Simulation summary

When the (100) surface of BeAl4Te7 (C2) is calculated with r²SCAN, the surface energy σ is 0.40 J/m^2.

When the (211) Si16C15N surface (I-43m) is calculated with r²SCAN, the surface energy σ is 3.51 J/m^2.

We ran r²SCAN on the (10-12) MgHf3N4 surface (P63/mmc) and found that its surface energy σ is 1.99 J/m^2.

When the (0001) InNb3Te2I6 surface (P3m1) is calculated with r2SCAN+rVV10 (remark: may be polar), the surface energy σ is 0.09 J/m^2.

We ran r²SCAN on the (010) Cs4MgBi2 surface (P21/c) and found that its surface energy σ is 0.18 J/m^2.

When the (320) In2GeS surface (Pna21) is calculated with r²SCAN, the surface energy σ is 0.52 J/m^2.

When the (111) Mg2NiGa surface (F-43m) (spin-paired calculation) is calculated with r²SCAN (remark: perhaps lowered by a distortion), the surface energy σ is 0.76 J/m^2.

When the (110) Heusler Ru2TaAl surface (Fm-3m) is calculated with r²SCAN, the surface energy σ is 2.97 J/m^2.

When the (001) SbOF surface (P212121) is calculated with r2SCAN+D4, the surface energy σ is 0.14 J/m^2.

When the (101) MoRe2Os surface (Pmm2) is calculated with r²SCAN, the surface energy σ is 2.93 J/m^2.

We ran r²SCAN on the (0001) Ni3Be2Si2 surface (R-3m) (spin-paired calculation) and found that its surface energy σ is 1.76 J/m^2.

We ran r2SCAN+rVV10 on the (102) InAl4N5 surface (P21) and found that its surface energy σ is 2.34 J/m^2.